CCSD(T)//ωB97X-D3(BJ) gives the gas-phase dissociation PhCF3 → C7H5F2 (SMILES F[C](F)c1ccccc1) + F (parent molecule: trifluoromethylbenzene) (remark: not checked against measurements) a bond dissociation energy at 0 K of 5.13 eV.

r2SCAN molecular dynamics gives the recoil ejection of MoCl from the surface of initially bare Mo(110), then modified (added Cl: 3.6 per nm²) (kick along the outward normal to the group MoCl as a whole with ligands that it shared with its neighbours, which has 10 Mo-Mo and 2 Cl-Mo bonds to the surface and whose Mo lies 1.92 Å below the highest atom, 0.84 nm² cell at 0 K, one trajectory after a recoil of 9.604 eV) a rise in potential energy 15.01 fs into the simulation of 1.21 eV, a rise in potential energy 30.72 fs into the simulation of 2.76 eV, a rise in potential energy 48.08 fs into the simulation of 4.09 eV, a rise in potential energy 64.49 fs into the simulation of 5.14 eV, a rise in potential energy 86.3 fs into the simulation of 6.08 eV and a rise in potential energy 113.36 fs into the simulation of 7.16 eV.

RPBE ΔSCF on r2SCAN+rVV10 geometries gives a Cl atom (bonded to Ga, and to Si of the surface) of intact adsorbed GaCl3 on bare, unpassivated NiSi(010) (space group No. 62, Pnma setting, b shortest) (adsorbed at an areal density of 0.89/nm²) (remark: its lab check passed, but had no case like this; the thin slab distorts; the surface is metastable, as it has a lower form; partly dissociated, with a bond stretched by over 18%; at best metastable, as a reacted form is lower) a BE(Cl 2p3/2) relative to the Fermi edge with single-line experimental calibration of 199.12 eV.

rev-vdW-DF2 on r2SCAN+rVV10 geometries gives one H2 molecule in a-Y2Si2O7 (at one cell's bottleneck, in a ring of 2 Y, 3 Si and 5 O atoms, centred 1.72 Å from the nearest atom of the undisturbed glass, closest contact H to O 2.18 Å) (remark: not checked against measurements; a learned potential made the glass) an energy barrier for permeation from the gas phase to the highest saddle point on the most favourable path through the glass of 1.18 eV and an overall diffusion barrier along the optimal minimum-energy path (MEP) through the glass, referenced to the lowest-energy site of 1.21 eV.

RPBE//rev-vdW-DF2 gives SiH3N(CH3)2(ads) → SiH2N(CH3)2(ads) + H(ads) on Ni-terminated δ-Ni2Si(100) (axes b < a < c), Si-precovered at 13.4 nm⁻² (1.05 nm² surface supercell) (remark: the surface itself rearranges; the reactant is unbound in this method, so this means little) an activation barrier relative to the adsorbed reactant of 0.52 eV.

HSE06 on r2SCAN geometries gives O on an interstitial site at the 90° Lomer dislocation in Ge (space group Fd-3m) (Burgers vector 1/2⟨110⟩, line along ⟨110⟩, glide plane (001), core structure: 5/7 ring, one defect per 16.1 Å of line) (remark: the same calculation in r2SCAN missed its lab check in Si; an electronic state is unsure; the crystal between the cell's cores is strongly sheared) a binding energy to the dislocation (positive = attractive) at a Fermi level 0.05 eV above the VBM of 1.31 eV and a binding energy to the dislocation (positive = attractive) at a Fermi level 0.14 eV above the VBM of 1.31 eV.

r²SCAN gives an O atom (bonded to 4 Zn; 3.01 Å from the defect) at interstitial H (charge -1; as a hydroxyl; nearest metals Zn at 2.2 Å, Zn at 2.3 Å, Zn at 2.3 Å, Zn at 2.4 Å and Zn at 2.5 Å) in amorphous Ga-Zn oxide (Ga:Zn = 1:5) (remark: such values missed their lab check; a learned potential made the glass; it may ionize in a larger cell; metals trap two of the electrons, and in HSE06 such forms are almost never as stable as charge +1) a ¹⁷O NMR quadrupolar coupling parameter C_Q of 1.55 MHz and a quadrupolar asymmetry parameter η_Q of 0.27.

r2SCAN+rVV10 gives a single Ni adatom on Pt(100) (remark: this method missed its lab check on barriers) a lowest hopping diffusion barrier of 0.973 eV and an activation energy for adatom exchange with a surface atom of 0.666 eV.

r2SCAN+rVV10 gives the reaction O-GaEt2* + H2O2 → O-GaEt(OEt)* + H2O (oxidant's insertion; following O-H* + GaEt3 → O-GaEt2* + C2H6; the grafted Ga is bonded to one O and one OH of the surface) on hydroxylated β-Ga2O3(010) surface (5.8 terminal OH nm⁻², 5.8 bridging OH nm⁻²) (surface cell area 1.37 nm²) a d(Ga-O) of the new bond, product of 1.89 angstrom and a d(C-O) of the new bond, product of 1.44 angstrom.

DD-PBE0 on HSE06 geometries predicts that an oxygen–carbon defect pair (O_{N}–C_{N}) in wurtzite AlN (space group P63mc) (charge -1, spin 1/2, about Cs symmetry, nucleus: Al with 4 N at 1.86 to 1.91 Å, 3.11 Å from the atom with the most spin, mean of 2 alike) (remark: this charge is never the stable one) has a ²⁷Al nuclear quadrupole coupling constant (NQCC) of -3.37 MHz and a Voronoi atomic spin population ρ of 0.011 electrons.

ωB97M-V//r2SCAN+rVV10 gives the etch reaction NiF2(s) + 2 NH3(g) → NiF2(NH3)2(g) of NiF2(s) (space group P42/mnm) (remark: only r2SCAN+rVV10 has a lab check's verdict; a structure isn't fully relaxed; another spin state is close in energy) an energy change of the overall reaction per etched atom of 1.20 eV.

r2SCAN on r2SCAN+rVV10 geometries gives one H2O molecule in a-GeSe2 (at one cell's bottleneck, in a ring of 10 Ge and 10 Se atoms, centred 2.46 Å from the nearest atom of the undisturbed glass, closest contact H to Se 2.33 Å) (remark: not checked against measurements; a learned potential made the glass; one of the path's saddles is unconfirmed, so the barrier may be too low) an energy barrier for permeation from the gas phase to the highest saddle point on the most favourable path through the glass of 0.09 eV and an overall diffusion barrier along the optimal minimum-energy path (MEP) through the glass, referenced to the lowest-energy site of 0.56 eV.

r2SCAN + Kubo-Greenwood on PBEsol geometries gives randomly placed Cu atoms on Ta sites in Ta (space group Im-3m) (6.0 per 100 lattice sites, atoms at rest, averaged over directions) an electrical resistivity in the T → 0 limit of 28.1 μΩ cm and a residual electrical resistivity normalized by defect concentration of 4.7 μΩ cm per % of sites.

PBEsol on r2SCAN geometries predicts that nitrogen-site rhodium in TiTaN2 (space group I41/amd) (atomically ordered alloy) (remark: not checked against measurements) has a heat of solution of rhodium (references: bulk Rh, N2) of 6.12 eV.

r2SCAN on r2SCAN+rVV10 geometries gives a surface As atom (bonded to H and 3 In; 0.4 Å below the adsorbate-free surface's top heavy atom) beside the adsorbed product of the step H2 → H* + H* (H2 dissociates at a bond to H) on bare InAs(110) (coverage 0.64 per nm²) (remark: the product may have lower forms) a ground-state Bader charge of As of -0.35 e and a final-state partial charge on As from Bader analysis, including the charge of the core hole of -0.40 e.

transition-state theory on r2SCAN+rVV10 gives an adsorbed Al monomer at a type-B step (triangular microfacet) on Os(0001) (remark: this method missed its lab check on barriers) a periphery-diffusion hopping rate per path along the foot of the step at 25 °C of 1e+09 s⁻¹, a periphery-diffusion hopping rate per path along the foot of the step at 100 °C of 5e+09 s⁻¹, a periphery-diffusion hopping rate per path along the foot of the step at 250 °C of 3.1e+10 s⁻¹ and a periphery-diffusion hopping rate per path along the foot of the step at 400 °C of 8.5e+10 s⁻¹.

r²SCAN gives a Ga atom (bonded to 4 O at 1.82 to 1.87 Å) (the highest in coupling of 3 such) in a-In–Ga–Zn–O with cation ratio In:Ga:Zn = 4:1:1 (non-defective cell, melt-quench realization 5) (remark: such values missed their lab check; a learned potential made the glass; the sign means little, as η is near 1) a quadrupole interaction constant C_Q of the ⁷¹Ga nucleus of 10.9 MHz and a quadrupolar asymmetry parameter η_Q of 0.99.

r2SCAN on HSE06 geometries predicts that an iron–aluminum defect pair (Fe_{Ga}–Al_{Ga}) in wurtzite GaN (space group P63mc) (charge 0, spin 5/2, about C1 symmetry, nucleus: Ga with 4 N at 1.94 to 1.95 Å, 3.2 Å from the atom with the most spin, mean of 2 alike) (remark: the isotropic part lacks core polarization; in a test radical the isotropic part was over 25% off the all-electron value) has an isotropic hyperfine parameter a(⁶⁹Ga) of 7.51 MHz and a b(⁶⁹Ga) (axial hf term, A∥ = a + 2b) of 1.00 MHz.

r²SCAN predicts that GaSb (F-43m) with 6.25% of the Sb atoms replaced by C (1.1×10²¹ cm⁻³) (periodically arranged neutral impurities, cell dimensions from r2SCAN+rVV10 for the undoped crystal, no spin-orbit interaction) (remark: not checked against measurements) has a ratio of doped to pristine band group velocity at the Fermi level, with supercell folding corrected for of 0.94, a spectral weight retained by the unfolded band at E_F of 85 %, a relative C weight in the band's Fermi-surface states of 1.2 % and a site-projected band weight at the Fermi surface (replaced atom, before doping) of 4.7 %.

GGA-PBEsol gives the band of the O-H stretch of weakly hydrogen-bonded OH bonded to Si (the higher in wavenumber of 2 such; 2 modes per cell) at the reacting site before the step O-H* + Hf(NEtMe)4 → O-Hf(NEtMe)3* + HNEtMe on Q³ α-cristobalite SiO2(101) surface (4.9 SiOH nm⁻²) (1.6 nm² supercell) (remark: not checked against measurements; rough, from few k-points) an IR intensity per cell summed over both in-plane directions of 790 km/mol.

r²SCAN gives an O atom (bonded to 4 In; 2.76 Å from the defect) at an O vacancy holding one H (charge -1; as H on metal; the missing O was bonded to 4 In; nearest metals In at 2.1 Å, In at 2.1 Å, In at 2.5 Å, In at 2.6 Å and In at 2.8 Å) in a-In–Ga–Zn–O with cation ratio In:Ga:Zn = 3:1:1 (remark: not checked against measurements; a learned potential made the glass; it may ionize in a larger cell; metals trap two of the electrons, and in HSE06 such forms are almost never as stable as charge +1; without the cell's charged background, about 0.2 eV higher per unit of positive charge; with the core hole its sign may differ) an initial-state O 1s binding energy relative to the average for oxygen in the defect-free film of -0.14 eV and a change in the atom's initial-state O 1s binding energy on introducing the defect of -0.10 eV.

RPBE//rev-vdW-DF2 gives dissociation of adsorbed SiH4 into SiH3* and H* on Si-terminated NiSi2(111) bearing 5.2 CH2CHCH2 per nm² (1.15 nm² surface supercell) (remark: not checked against measurements; the surface itself rearranges; the layer has a lower arrangement that the search missed; the search may have missed a lower arrangement of the layer) an energy change of the surface reaction, each species adsorbed on its own of 0.09 eV.

optB88-vdW//rev-vdW-DF2 gives Ru(acac)2(CO)2* → Ru(acac)(CO)2* + acac* on Ru(10-15) with 8.9 H nm⁻² preadsorbed (1.69 nm² cell, acac: acetylacetonate) (remark: the same calculation in rev-vdW-DF2 missed its lab check on clean surfaces' barriers; the barrier may be too high, as the path starts above the reactants' lowest state; the clean surface was searched harder than the layer; DFT didn't follow the whole path; it binds differently on the clean surface; the clean surface's value is doubtful) a change in apparent activation energy relative to the clean surface, both measured from the gas phase of 1.51 eV.

r²SCAN gives an O atom (bonded to 1 In, 1 Ga and 1 Zn; 3.67 Å from the defect) at interstitial H (charge +1; as a hydroxyl; nearest metals Ga at 2.5 Å, In at 2.6 Å, In at 2.8 Å, In at 2.8 Å and In at 3.1 Å) in a-In–Ga–Zn–O with cation ratio In:Ga:Zn = 2:3:1 (remark: not checked against measurements; a learned potential made the glass; without the cell's charged background, about 0.2 eV higher per unit of positive charge; with the core hole its sign may differ) an initial-state O 1s binding energy relative to the average for oxygen in the defect-free film of -0.06 eV and a change in the atom's initial-state O 1s binding energy on introducing the defect of -0.06 eV.